DFT results

Compound, Theory, Remark, Result
reaction of Nb(CH3O)5 with HCl to form Nb(CH3O)4Cl and CH3OH in the gas phase, r²SCAN-D4//ωB97X-D3(BJ), the same calculation in ωB97M-V missed its lab check on activation energies, H(TS) − H(separated reactants) at 298 K on the singlet (S = 0) surface -32.7 kJ/mol
formation of CrO2Cl and CH3Cl from CrO2Cl2 and CH3 via gas-phase abstraction, PBE0-D3(BJ)//ωB97X-D3(BJ), the same calculation in ωB97M-V missed its lab check on activation energies, "enthalpy of activation at 298 K (doublet pathway, from separated reactants) -9.4 kJ/mol"